We ran ωB97X-D3(BJ) on the transition state of the gas-phase ligand exchange Rh(hfac)(CO)2 + AlH(CH3)2 → RhH(CO)2 + Al(hfac)(CH3)2 (singlet path, step 2 of 2; hfac: hexafluoroacetylacetonate) and found that its d(Rh–O) for the bond broken by the reaction is 2.09 Å, its Rh-O Mayer bond order (bond broken by the reaction) is 0.19, its d(Al–H) for the bond broken by the reaction is 1.96 Å, its Al-H Mayer bond order (bond broken by the reaction) is 0.23, its Rh–H separation for the bond created by the reaction is 1.62 Å and its Mayer bond order for the rhodium–hydrogen bond established in the course of the reaction is 0.65.